Calculated properties

DFT-PBEsol predicts that the (11-20) surface of Pb2SSe (space group P3m1) (10.4 Å film) has a CBM depth below vacuum of 4.10 eV.
DFT-PBE predicts that the (0001) surface of corundum-type V2O3 (space group R-3c) (7.2 Å film) has a near-Fermi-level density of states (DOS, window half-width ≈ 0.2 eV) of 0.555 states/eV per atom, a spin polarisation of the electronic states near the Fermi level of 89.81 % and a maximum local spin moment of 1.774 μ_B.
DFT-PBE predicts that a neutral S vacancy in polydymite (trinickel tetrasulfide) (28-site supercell) has a near-Fermi-level density of states (DOS, window half-width ≈ 0.4 eV) of 0.587 states/eV per atom.
HSE06@PBE gives a 2D sheet of ordered W₀.₅Mo₀.₅O₃ (space group Pmc2₁, orthorhombic) (1-layer slab) (remark: doubtful) an ionization energy of 9.85 eV.
PET-MAD-S 1.6 (machine-learned potential) gives Na₂Bi₂S₃Te (space group Cm, monoclinic) a lowest zone-center optical phonon frequency (negative if imaginary) of 42.41 1/cm.
DFT-r2SCAN predicts that a (112̄0)-oriented Si₅CGe₄ surface (space group R3m, rhombohedral) (7.5 Å thick) has a work function Φ of 4.97 eV.
LDA+U predicts that a sheet of pyrochroite H2MnO2 (space group P-3m1) (3 layers) (remark: not the ground state) has an ionization energy of 2.56 eV.
DFT-PBEsol predicts that Mg₂Cd₂ZnCuO₆ (space group Cm, monoclinic) has a formation energy from the elements of -1.52 eV/atom.
HSE06@PBE predicts that a 2D sheet of BiSbSe₃ has an ionization energy of 5.94 eV.
DFT-PBE gives a neutral P-on-Zn antisite in Zn4ZrP2As2 (space group P4/mmm) (36-atom cell) a near-Fermi-level density of states (DOS, window half-width ≈ 0.4 eV) of 0.213 states/eV per atom.
PET-OMat-S+D3(BJ) (machine-learned potential) gives Sc₃In₂AlN₆ (space group P2/m, monoclinic) a formation energy from the elements of -1.16 eV/atom.
DFT-PBEsol predicts that a substitutional Sn impurity at the As site in ordered ThAs₀.₂₅P₀.₇₅ (space group Im3̄m, cubic) (site fraction 1/4) has a ΔE_sub of 2.31 eV.
DFT-PBE gives SrCaScRuO₆ (space group R3, rhombohedral) a cell volume per atom of 12.7 Å^3/atom.
WC gives the neutral Ba self-interstitial in benitoite (BaTiSi₃O₉) (28-atom cell, μ_i = μ_i(pure element)) (remark: doubtful: it includes the strain energy of another functional's geometry) a defect formation enthalpy ΔH_f of 0.57 eV.
SevenNet-0 (machine-learned potential) gives a (0001)-oriented Cu₂Al₃ surface (space group P3̄m1, trigonal) (10.1 Å thick) a surface energy per unit area of 0.93 J m-2.
DFT-PBE gives a (100)-oriented LiYAlSi₂ surface (space group Imm2, orthorhombic) (4.0 Å thick) a surface energy per unit area of 0.97 J m-2.